{"formula": "tetragonal Ca₄Sr₄Ba", "sg": "I4/mmm", "case": "potassium on the strontium site, 1/12 substitution", "xc": "r2SCAN+SOC", "DOS within ~0.4 eV of EF [states/eV per atom]": 1.195}
{"formula": "monoclinic MoTa₃As₄P₄", "sg": "Cm", "case": "neutral tantalum vacancy (next to 5 As, 3 P and 3 Ta), 36-site supercell", "xc": "optB88-vdW", "DOS within ~0.4 eV of EF [states/eV per atom]": 0.344}
{"formula": "Y2NiZn", "sg": "Fm-3m", "case": "Cu substituting for Ni, 1 in 8", "xc": "r2SCAN", "DOS within ~0.4 eV of EF [states/eV per atom]": 0.647}
{"formula": "rhombohedral NiIrGe₂Si₂", "sg": "R3̄m", "case": "neutral nickel vacancy, 24-site supercell", "xc": "r2SCAN", "DOS within ~0.4 eV of EF [states/eV per atom]": 0.277}
{"formula": "monoclinic Al₁₂Nb₃Ta", "sg": "P2/m", "xc": "r2SCAN", "DOS within ~0.4 eV of EF [states/eV per atom]": 0.157}
{"formula": "BaPtCu", "sg": "P-6m2", "case": "Ga substituting for Pt, 1 in 8", "xc": "r2SCAN", "DOS within ~0.4 eV of EF [states/eV per atom]": 0.429}
{"formula": "SrPdSn3", "sg": "I4mm", "case": "neutral Sn vacancy (9-fold site), 25-atom cell", "xc": "optB86b-vdW", "DOS within ~0.4 eV of EF [states/eV per atom]": 0.381}
{"formula": "Pd2AgSn4", "sg": "R-3m", "case": "Sb substituting for Sn (10-fold site), 1 in 16", "xc": "PBEsol", "DOS within ~0.4 eV of EF [states/eV per atom]": 0.381}
{"formula": "La3IrAu", "sg": "Cmcm", "case": "neutral H interstitial, 30-atom cell", "xc": "PBEsol", "DOS within ~0.4 eV of EF [states/eV per atom]": 0.904}
{"formula": "tetragonal Cr₄Mo₅", "sg": "I4/mmm", "case": "tungsten on the molybdenum site (14-fold site), 20% W doping", "xc": "PBEsol", "DOS within ~0.4 eV of EF [states/eV per atom]": 0.773}
{"formula": "Sn3Ge4", "sg": "P-1", "case": "neutral Sn interstitial, 28-atom cell", "xc": "r2SCAN+SOC", "DOS within ~0.4 eV of EF [states/eV per atom]": 0.119}
{"formula": "RuRh2Pt", "sg": "I4/mmm", "case": "Zn substituting for Pt, 20% Zn", "xc": "BEEF-vdW", "DOS within ~0.4 eV of EF [states/eV per atom]": 1.217}
{"formula": "rhombohedral Mo₃Nb₂", "sg": "R3̄m", "case": "neutral niobium vacancy, 35-site supercell", "xc": "GAM", "DOS within ~0.4 eV of EF [states/eV per atom]": 0.721}
{"formula": "tetragonal UOS", "sg": "P4/nmm", "case": "chlorine on the sulfur site, 1/8 substitution", "xc": "r2SCAN", "remark": "doubtful", "DOS within ~0.4 eV of EF [states/eV per atom]": 0.575, "spin polarization near EF [%]": 95.03}
{"formula": "orthorhombic Ni₈Ge₃Si", "sg": "Imm2", "xc": "r2SCAN+rVV10", "DOS within ~0.4 eV of EF [states/eV per atom]": 0.528}
{"formula": "rhombohedral Al₃Ag₄Co", "sg": "R3m", "case": "neutral aluminum on the silver site (site 1 of 4), 32-site supercell", "xc": "r2SCAN", "DOS within ~0.4 eV of EF [states/eV per atom]": 0.375, "spin polarization near EF [%]": -18.13, "largest on-site spin moment [μB]": 1.030}
{"formula": "cubic Cr₄MoNb", "sg": "F4̄3m", "case": "vanadium on the molybdenum site, 1/4 substitution", "xc": "PBEsol", "DOS within ~0.4 eV of EF [states/eV per atom]": 1.268}
{"formula": "hexagonal Co₃Rh", "sg": "P6₃/mmc", "xc": "HSE06", "DOS within ~0.4 eV of EF [states/eV per atom]": 0.438, "spin polarization near EF [%]": -51.91, "largest on-site spin moment [μB]": 2.168}
{"formula": "Cu4SnSb", "sg": "F-43m", "case": "neutral Sn-on-Sb antisite, 24-atom cell", "xc": "BEEF-vdW", "DOS within ~0.4 eV of EF [states/eV per atom]": 0.323}
{"formula": "Ti3GaC", "sg": "Cmcm", "xc": "TM", "DOS within ~0.4 eV of EF [states/eV per atom]": 0.654}
{"formula": "tetragonal Al₅PtTi", "sg": "P4/mmm", "case": "germanium on the aluminum site (12-fold site), 1/20 substitution", "xc": "r2SCAN", "DOS within ~0.4 eV of EF [states/eV per atom]": 0.455}
{"formula": "Hf5W", "sg": "Cmmm", "xc": "r2SCAN", "DOS within ~0.4 eV of EF [states/eV per atom]": 1.007}
{"formula": "6R-TaS₂", "sg": "R3m", "case": "niobium on the tantalum site (site 2 of 2), 25% Nb doping", "xc": "r2SCAN-L", "DOS within ~0.4 eV of EF [states/eV per atom]": 0.542}
{"formula": "CrAl7", "sg": "Fm-3m", "case": "neutral Cr vacancy, 32-atom cell", "xc": "r2SCAN", "DOS within ~0.4 eV of EF [states/eV per atom]": 0.376, "spin polarization near EF [%]": 1.66, "total magnetization of the cell [μB]": 9.991, "largest on-site spin moment [μB]": 3.273}